First-principles data

r²SCAN+rVV10 run on WSe2/CuBiP2Se6 heterostructure (monolayer on polar monolayer), 2×2 WSe2 on the Cu side of a 1×1 polar layer strained to match, P toward WSe2 (remark: not checked against measurements) finished: top of the WSe2 valence band referred to the vacuum level under the polar layer = -5.650 eV, CB offset of WSe2 measured from the polar layer's CB edge = 0.355 eV, E_C of WSe2 relative to E_vac on the polar-layer side of the stack = -3.956 eV